{"compound": "ZnInGaO₄ (indium gallium zinc oxide)", "space_group": "R3m, #160", "system": "cobalt at the indium position, ordered model, q = +1, 1 unpaired electron(s), no phonon–free-carrier scattering, 1×10²⁰ cm⁻³ defects, direction-averaged", "method": "HSE06 (partly with r²SCAN force constants) + T-matrix and Boltzmann transport", "remark": "the same calculation in r2SCAN missed its lab check on dopants that give free carriers; leaves out scattering by the defect's spin or reorientation; the change in the bonds probably reaches beyond the atoms calculated; the real, disordered material conducts heat much less well", "phonon thermal conductivity at 300 K with the defect's mass mismatch but unchanged force constants [W/mK]": 23.7}
{"compound": "zinc blende GeSi", "system": "gold at the germanium position, ordered approximant, net defect charge +1 e, 1×10²⁶ defects/m³, e-ph scattering omitted", "method": "PBEsol (partly with r²SCAN force constants) + T-matrix and Boltzmann transport", "remark": "the same calculation in r2SCAN missed its lab check on dopants that give free carriers; rough, as its electronic state depends on the k-points; the real, disordered material conducts heat much less well; the force constants are rough", "phonon thermal conductivity at 300 K with the defect's mass mismatch but unchanged force constants [W/mK]": 44.2, "lattice thermal conductivity at 300 K with defect scattering from force-constant changes only [W/mK]": 25.6}
{"compound": "wurtzite zinc oxide", "system": "silver at the zinc position, q = -1, defect density 1×10²⁰ cm⁻³, without phonon-carrier scattering", "method": "r²SCAN + T-matrix and Boltzmann transport", "remark": "this method missed its lab check on dopants that give free carriers; the defect's scattering is probably a little low; rough, as an atom is too loosely held to be harmonic", "300 K lattice thermal conductivity k⊥c [W/mK]": 25.4, "κph(300 K) along c [W/mK]": 29.6}
{"compound": "4H-silicon carbide", "system": "chromium at the carbon position, polytype 4H, cubic-like (k) C position, uncharged, 2 unpaired e⁻, Cr displaced on relaxation to an interstitial-like position next to the vacated site, 1E20 defects/cm3", "method": "r²SCAN + T-matrix and Boltzmann transport", "remark": "this method missed its lab check; leaves out scattering by the defect's spin or reorientation", "300 K lattice thermal conductivity k⊥c [W/mK]": 167, "κph(300 K) along c [W/mK]": 150}
{"compound": "wurtzite gallium nitride", "space_group": "P6₃mc, #186", "system": "cerium at the gallium position, q = +1, defect density 1×10²⁰ cm⁻³, without phonon-carrier scattering", "method": "HSE06 (partly with r²SCAN force constants) + T-matrix and Boltzmann transport", "remark": "the same calculation in r2SCAN missed its lab check on dopants that give free carriers; the defect's scattering is probably a little low", "300 K lattice thermal conductivity k⊥c [W/mK]": 94.7, "κph(300 K) along c [W/mK]": 88.5}
{"compound": "zinc blende ZnSe", "system": "carbon at the selenium position, defects of charge -2, ignoring scattering from mobile carriers", "method": "r²SCAN + T-matrix and Boltzmann transport", "remark": "this method missed its lab check on dopants that give free carriers; the defect's scattering is probably a little low", "κph (T = 300 K, n_def = 1 × 10¹⁷ cm⁻³) [W/mK]": 18.2, "lattice thermal conductivity κL (300 K, 1e18 defects/cm³) [W/mK]": 18.1, "κL at 300 K with 1 × 10¹⁹ defects/cm³ [W/mK]": 17.4, "lattice heat conductivity for 1 × 10²⁰ defects per cubic centimetre at 300 K [W/mK]": 13.9, "κph (T = 300 K, n_def = 1 × 10²¹ cm⁻³) [W/mK]": 7.43}
{"compound": "bromellite (beryllium oxide)", "system": "phosphorus at the beryllium position, defect charge +1, conc. 1E20 cm-3, w/o free-carrier scattering, directional avg.", "method": "HSE06 (partly with r²SCAN force constants) + T-matrix and Boltzmann transport", "remark": "the same calculation in r2SCAN missed its lab check on dopants that give free carriers; the defect's scattering is probably a little low; from a small supercell, whose images affect the defect strongly", "κL (300 K, boundary MFP 20 nm) [W/mK]": 39.8, "κL (300 K, boundary MFP 100 nm) [W/mK]": 74.8, "κL (300 K, boundary MFP 1000 nm) [W/mK]": 102}
{"compound": "β-silicon nitride", "space_group": "P6₃/m, #176", "system": "zinc at the silicon position, neutral charge state, spin moment 2 μB, orientationally averaged", "method": "HSE06 (partly with r²SCAN force constants) + T-matrix and Boltzmann transport", "remark": "the same calculation in r2SCAN missed its lab check; leaves out scattering by the defect's spin or reorientation; may not be converged in the phonon mesh; rough, as it's largely extrapolated to long waves; this method makes the pure crystal's conductivity far too high; the force constants are rough", "κph (T = 300 K, n_def = 1 × 10²¹ cm⁻³) [W/mK]": 23.8}
{"compound": "w-aluminum nitride", "system": "carbon at the nitrogen position, defect charge +5, off-center C resembling an interstitial next to a vacancy, scattering by free carriers excluded, 1e20 defects per cm³, mean over crystal directions", "method": "HSE06 (partly with r²SCAN force constants) + T-matrix and Boltzmann transport", "remark": "the same calculation in r2SCAN missed its lab check on dopants that give free carriers; the defect's scattering is probably a little low; the force constants are rough", "κL (300 K, boundary MFP 20 nm) [W/mK]": 20.2, "κL (300 K, boundary MFP 100 nm) [W/mK]": 33.9, "κL (300 K, boundary MFP 1000 nm) [W/mK]": 53.6}
{"compound": "ZB gallium arsenide", "system": "tantalum interstitial, charge state +2, 3 unpaired electrons, free-carrier scattering neglected, defect concentration 1 × 10²⁰ cm⁻³", "method": "PBEsol (partly with r²SCAN force constants) + T-matrix and Boltzmann transport", "remark": "the same calculation in r2SCAN missed its lab check on dopants that give free carriers; the defect's scattering is probably a little low; leaves out scattering by the defect's spin or reorientation", "lattice thermal conductivity at 300 K with defect scattering from force-constant changes only (defect mass neglected) [W/mK]": 22.8}
{"compound": "c-indium(III) oxide", "system": "boron at the indium position, In site with C2 symmetry, +2 charge state, B off-center, free-carrier scattering neglected", "method": "r²SCAN + T-matrix and Boltzmann transport", "remark": "this method missed its lab check on dopants that give free carriers; the defect's scattering is probably a little low", "κph (T = 300 K, n_def = 1 × 10¹⁷ cm⁻³) [W/mK]": 13.4, "lattice thermal conductivity κL (300 K, 1e18 defects/cm³) [W/mK]": 13.4, "κL at 300 K with 1 × 10¹⁹ defects/cm³ [W/mK]": 12.7, "lattice heat conductivity for 1 × 10²⁰ defects per cubic centimetre at 300 K [W/mK]": 9.67}
{"compound": "diamond-cubic Ge", "space_group": "Fd-3m", "system": "Ni on Ge's site, neutral", "method": "r²SCAN + T-matrix and Boltzmann transport", "remark": "this method missed its lab check; rough, as its electronic state depends on the k-points", "κph (T = 300 K, n_def = 1 × 10¹⁷ cm⁻³) [W/mK]": 59.0, "lattice thermal conductivity κL (300 K, 1e18 defects/cm³) [W/mK]": 53.7, "κL at 300 K with 1 × 10¹⁹ defects/cm³ [W/mK]": 41.1, "lattice heat conductivity for 1 × 10²⁰ defects per cubic centimetre at 300 K [W/mK]": 20.5, "κph (T = 300 K, n_def = 1 × 10²¹ cm⁻³) [W/mK]": 5.75}
{"compound": "zinc blende gallium phosphide", "system": "aluminum interstitial, q = +1, defect density 1×10²⁰ cm⁻³, without phonon-carrier scattering", "method": "r²SCAN + T-matrix and Boltzmann transport", "remark": "this method missed its lab check on dopants that give free carriers; the defect's scattering is probably a little low; may not be converged in the phonon mesh", "κL (300 K, boundary MFP 20 nm) [W/mK]": 5.41, "κL (300 K, boundary MFP 100 nm) [W/mK]": 10.1, "κL (300 K, boundary MFP 1000 nm) [W/mK]": 17.4}
{"compound": "monoclinic zirconium dioxide", "system": "iron interstitial, q = +3, 3 unpaired e⁻, directional avg., excl. free-carrier scattering", "method": "PBEsol (partly with r²SCAN force constants) + T-matrix and Boltzmann transport", "remark": "the same calculation in r2SCAN missed its lab check on dopants that give free carriers; the defect's scattering is probably a little low; leaves out scattering by the defect's spin or reorientation; the host's anharmonic force constants fit less well than usual", "κph (T = 300 K, n_def = 1 × 10¹⁷ cm⁻³) [W/mK]": 10.7, "lattice thermal conductivity κL (300 K, 1e18 defects/cm³) [W/mK]": 10.7, "κL at 300 K with 1 × 10¹⁹ defects/cm³ [W/mK]": 10.4, "lattice heat conductivity for 1 × 10²⁰ defects per cubic centimetre at 300 K [W/mK]": 8.71, "κph (T = 300 K, n_def = 1 × 10²¹ cm⁻³) [W/mK]": 4.73}